First-principles data

DFT (PBEsol) gives GePb9 (space group R3m) (remark: without LO-TO splitting) a top zone-centre optical mode of 159 1/cm.
SevenNet-0 (machine-learned potential) predicts that Mg4AuAg2 (space group R-3m) (remark: without LO-TO splitting) has a top zone-centre optical mode of 237 1/cm.
r2SCAN+rVV10 predicts that SnWS2Se2 (space group P-6m2) has a V/N of 21.5 A^3/atom.
DFT (PBEsol) predicts that Li3H2F (space group Immm) has a V/N of 8.0 A^3/atom.
AM05 gives Y3Sc2InN6 (space group P3m1) a hole effective mass mh* harmonically averaged over directions of 0.424 m0.
rev-vdW-DF2 predicts that Y2PtSi (space group Amm2) has a formation energy per atom of -1.06 eV per atom.
DFT (PBEsol) gives AgIn2AsTe2 (space group I-4m2) (remark: without LO-TO splitting) a top zone-centre optical mode of 204 1/cm.
PET-MAD-S 1.6 (machine-learned potential) gives ZnSc2Hf (space group P4/mmm) a Hill shear modulus of 38.94 GPa, a modulus of elasticity (Hill average) of 98.39 GPa, an elastic modulus C11 of 119.6 GPa, an elastic modulus C12 of 36.85 GPa, an elastic modulus C13 of 52.50 GPa and an elastic modulus C33 of 101.1 GPa.